First-principles data

B1 aluminum nitride / HSE06 / magnetization M 0.00 μ_B/atom
CaPdH₂ (calcium palladium hydride) (space group P4/mmm, tetragonal) / r2SCAN / magnetization M 0.00 μ_B/atom